Calculated properties

r²SCAN run on Ir3ZnAl2 intermetallic [#123] finished: average Ir Bader charge = -1.73 e, average Zn Bader charge = 0.61 e, average Al Bader charge = 2.29 e
r2SCAN+U run on stibivanite (VSb2O5) [#15] finished: average V Bader charge = 2.09 e, average Sb Bader charge = 1.97 e, average O Bader charge = -1.21 e
r2SCAN+U run on BaLa2Mn3O9 [P-3c1] finished: average Ba Bader charge = 1.56 e, average La Bader charge = 2.17 e, average Mn Bader charge = 1.86 e, average O Bader charge = -1.27 e
r²SCAN run on strontium silver fluoride SrAgF4 [#88] finished: average Ag Bader charge = 1.24 e, average Sr Bader charge = 1.73 e, average F Bader charge = -0.74 e
r²SCAN run on nickel indium zirconium selenide NiInZrSe3 [#11] finished: average Ni Bader charge = 0.23 e, average In Bader charge = 0.73 e, average Zr Bader charge = 1.94 e, average Se Bader charge = -0.97 e
r2SCAN+rVV10 run on Ba3In2SnBi6 intermetallic [#164] finished: average Ba Bader charge = 1.27 e, average In Bader charge = 0.01 e, average Sn Bader charge = 0.11 e, average Bi Bader charge = -0.66 e
r²SCAN run on strontium calcium germanide SrCaGe [#62] finished: average Sr Bader charge = 1.30 e, average Ca Bader charge = 1.29 e, average Ge Bader charge = -2.58 e
r²SCAN run on TlUVO6 [C2] finished: average Tl Bader charge = 0.88 e, average U Bader charge = 3.02 e, average V Bader charge = 2.25 e, average O Bader charge = -1.02 e
r²SCAN run on hafnium nickel palladium phosphide Hf3Ni2Pd2P4 [#6] finished: average Hf Bader charge = 1.77 e, average Ni Bader charge = -0.14 e, average Pd Bader charge = -0.41 e, average P Bader charge = -1.06 e
r²SCAN run on Na2CoSe2 [Ibam] finished: average Na Bader charge = 0.85 e, average Co Bader charge = 0.68 e, average Se Bader charge = -1.19 e
r²SCAN run on ScZn8 intermetallic [#139] finished: average Sc Bader charge = 1.42 e, average Zn Bader charge = -0.18 e
r²SCAN run on TiPt intermetallic [#63] finished: average Ti Bader charge = 1.58 e, average Pt Bader charge = -1.58 e
r²SCAN run on francium bismuth oxide FrBiO3 [#148] finished: average Fr Bader charge = 0.89 e, average Bi Bader charge = 2.53 e, average O Bader charge = -1.14 e
r²SCAN run on yttrium iron boride Y2FeB10 [#55] finished: average Y Bader charge = 1.94 e, average Fe Bader charge = 0.13 e, average B Bader charge = -0.40 e
r²SCAN run on In3AlF6 [Fmmm] finished: average In Bader charge = 0.92 e, average Al Bader charge = 2.63 e, average F Bader charge = -0.90 e
r²SCAN run on Tl2VTe3O12 [R-3m] finished: average Tl Bader charge = 0.88 e, average V Bader charge = 2.28 e, average Te Bader charge = 3.48 e, average O Bader charge = -1.21 e